First-principles data

ordered KIn0.5Ga0.5S2 (space group C2), 1 + 1 superlattice | GGA-PBEsol | reciprocal of the direction-averaged inverse hole effective mass: 0.850 m₀
ordered Sn0.5Ge0.5S0.5Te0.5 (space group R3m) | GGA-PBEsol (remark: doubtful) | reciprocal of the direction-averaged inverse hole effective mass: 0.183 m₀
ordered Ba0.5Sr0.5InSnH (space group Pm), 1 + 1 superlattice | TASK | reciprocal of the direction-averaged inverse hole effective mass: 0.095 m₀
SiGeSe2S2 (space group P1), 1 + 1 superlattice | r²SCAN+D3(BJ) | reciprocal of the direction-averaged inverse hole effective mass: 0.591 m₀
B4 magnesium sulphide | r²SCAN+rVV10 | reciprocal of the direction-averaged inverse hole effective mass: 0.742 m₀
ScNbO4 (space group P21212) | GGA-PBEsol | reciprocal of the direction-averaged inverse hole effective mass: 1.641 m₀ | Hill shear modulus: 77.31 GPa | Young's modulus E in the Hill approximation: 203.4 GPa | highest Γ-point phonon frequency of the simulation cell: 803.7 cm-1 | ν_VRH: 0.315 | aggregate compressional wave velocity V_P: 7.705 km s⁻¹
Y2CSe (space group R3m) | r²SCAN | reciprocal of the direction-averaged inverse hole effective mass: 0.602 m₀
AlFeIrTi (space group F-43m) | GGA-PBEsol (remark: doubtful: the gap is so narrow that the bands may be inverted) | reciprocal of the direction-averaged inverse hole effective mass: 0.221 m₀
Rb2AgAuC4 (space group P-4m2), 2 + 2 superlattice | HSE | reciprocal of the direction-averaged inverse hole effective mass: 0.857 m₀
F2SSc2Se (space group P4mm), 1 + 1 superlattice | HISS+SOC | reciprocal of the direction-averaged inverse hole effective mass: 0.463 m₀
magnesium germanium diarsenide (space group I-42d) | r²SCAN | reciprocal of the direction-averaged inverse hole effective mass: 0.196 m₀
BeCdMgSSe2 (space group Pmm2), 1 + 1 superlattice | optPBE-vdW | reciprocal of the direction-averaged inverse hole effective mass: 0.475 m₀
AuLa2LiO2STe (space group Pm), 2 + 2 superlattice | HSE | reciprocal of the direction-averaged inverse hole effective mass: 0.511 m₀
AgAuBa2F2O4Sr2 (space group C2/m), 4 + 4 superlattice | HSE | reciprocal of the direction-averaged inverse hole effective mass: 8.212 m₀
Se4SnZr (space group I-4) | GGA-PBEsol (remark: doubtful) | reciprocal of the direction-averaged inverse hole effective mass: 0.649 m₀
ordered Sn0.125Ge0.125Si0.75 (space group I-4), 1 + 1 superlattice | r²SCAN | reciprocal of the direction-averaged inverse hole effective mass: 0.190 m₀
CsRhS2 (space group R-3m) | r²SCAN+rVV10 | reciprocal of the direction-averaged inverse hole effective mass: 1.042 m₀
Sn3Pb3SeSTe4 (space group P1), 2 + 2 superlattice | BEEF-vdW (remark: doubtful) | reciprocal of the direction-averaged inverse hole effective mass: 0.152 m₀
CsRbCaMgSb2 (space group Pm), 2 + 2 superlattice | HSE | reciprocal of the direction-averaged inverse hole effective mass: 0.785 m₀
lithium niobate-type magnesium metatitanate | optB88-vdW | reciprocal of the direction-averaged inverse hole effective mass: 1.853 m₀
Li2RbSeTeTl (space group Pm), 2 + 2 superlattice | r²SCAN (remark: doubtful) | reciprocal of the direction-averaged inverse hole effective mass: 0.573 m₀
perovskite-type rubidium niobate (space group Amm2) | LMBJ (remark: doubtful) | reciprocal of the direction-averaged inverse hole effective mass: 1.971 m₀
AsSbSiZn (space group I212121), 1 + 1 superlattice | GGA-PBEsol (remark: doubtful: the gap is so narrow that the bands may be inverted) | reciprocal of the direction-averaged inverse hole effective mass: 0.089 m₀
Br2CsF4HfRb (space group Cm), 1 + 1 superlattice | GGA-PBEsol (remark: doubtful) | reciprocal of the direction-averaged inverse hole effective mass: 3.574 m₀